{"formula": "Ge transport along the Σ9 (221) symmetric [1-10]-tilt grain boundary in face-centered cubic Al", "xc": "r2SCAN meta-GGA", "remark": "this method missed its lab check", "segregation energy from its most stable site in bulk Al (negative if bound) [eV]": -0.33}